DFT results

| crystal | space group | system | theory | remark | result |
|---|---|---|---|---|---|
| near-interfacial germanium vacancy in a SiO$_{2}$/Si$_{0.75}$Ge$_{0.25}$ heterostructure ((110) orientation, Si$_{0.75}$Ge$_{0.25}$ strained to match Si) | - | 2.8 Å into the Si0.75Ge0.25 from interface 1, at a site bonded to 4 Si, Fermi level at the VBM of Si0.75Ge0.25, against Ge | r²SCAN | one site in one model; the defect moves or rebonds away from this site; its rebonding leaves an atom further out short of a bond; not converged with the cell's size; not checked against measurements | formation energy for a defect charge of -3 5.12 eV |
| reaction Hf(CH3O)(MeCp)2(CH3)(NH)* + H* → Hf(CH3O)(MeCp)2(NH)* + CH4* on Hf/N-terminated HfN(100) | - | - | harmonic transition-state theory on optB88-vdW//rev-vdW-DF2 | the same calculation in rev-vdW-DF2 missed its lab check on barriers; a much lower path may exist | 200 °C forward rate constant per site at unit coverages, log10(k/s⁻¹) -12.0; 300 °C forward rate constant per site at unit coverages, log10(k/s⁻¹) -7.5; 400 °C forward rate constant per site at unit coverages, log10(k/s⁻¹) -4.4; log10 of the reverse rate constant in s⁻¹ at 300 °C, per site at unit coverages -13.8 |
| a-HfO$_{2}$ (6.7 OH/nm²) | - | O atom (bonded to S, and to Hf of the surface) of intact adsorbed SOCl2, at a coverage of 0.84/nm² | r2SCAN+rVV10 | one small patch, and a learned potential made the glass; at best metastable, as a reacted form is lower | internuclear distance of the oxygen-sulfur bond 1.45 Å; bond length between adsorbate O and surface Hf 2.62 Å; vertical offset Δz from the highest non-H atom of the pre-adsorption surface -0.9 Å |
| a-In–Ga–Zn–O with cation ratio In:Ga:Zn = 2:1:3 | - | In atom (bonded to 5 O; 3.80 Å from the defect) at an O vacancy holding one H (charge -1; as H on metal; the missing O was bonded to 1 In and 3 Zn; nearest metals In at 1.6 Å, Zn at 2.0 Å, Zn at 2.0 Å, Zn at 2.2 Å and Zn at 3.1 Å) | r²SCAN | such values missed their lab check, which had only other elements; a learned potential made the glass; it may ionize in a larger cell; metals trap two of the electrons, and in HSE06 such forms are almost never as stable as charge +1 | quadrupole coupling constant C_Q of ¹¹⁵In -225 MHz; η$_{Q}$ 0.69 |
| vacancy-compensated Ga-doped ZrO$_{2}$ in the antipolar Pbca structure, 12.5% Ga on cation sites, 3.12% V_O on O sites | - | +2% biaxial strain relative to the polar phase's (111) plane, lowest-energy orientation for this phase, one Zr$_{28}$Ga$_{4}$O$_{62}$ SQS cell | GGA-PBEsol | not checked against measurements | minimum pseudocubic lattice parameter 5.054 Å; middle pseudocubic lattice parameter 5.112 Å; long-axis lattice parameter of the pseudocubic cell 5.250 Å |
| bare Mo(110) | - | band of the symmetric Mo-C stretch of C bonded to three Mo, O and W (mixed with the symmetric Mo-O stretch of O bonded to C and three Mo; the lower in wavenumber of 2 such; one mode per cell) at the reacting site after the step W(CO)6 → W(CO)5* + CO*, 1.1 nm² cell | GGA-PBEsol | the product may have lower forms | mean internuclear distance r of the bonds taking part in the stretch 2.301 Å |
| hafnium zirconate | #7 | ($\mathrm{Sr_{Hf}}$ + $\mathrm{Ta_{Hf}}$) complex, polar orthorhombic phase, Hf and Zr in alternate (001) planes, charge -2, spin 1/2, about C1 symmetry, nucleus: Sr with 8 O at 2.26 to 3.08 Å, part of the defect, 3.52 Å from the atom with the most spin | r2SCAN on HSE06 geometries | - | net spin within the atom's Voronoi cell 0.000 electrons |
| adsorbed SiH$_{2}$CH$_{3}$ on NiSi(111) (mixed Ni/Si termination, Cl precoverage 6.9 nm⁻²) | - | in-plane cell area 1.16 nm² | rev-vdW-DF2 | - | total net Bader charge summed over the adsorbate atoms 0.25 e; work function shift upon adsorption -0.37 eV; top harmonic vibrational frequency of the adsorbed species 3044 1/cm |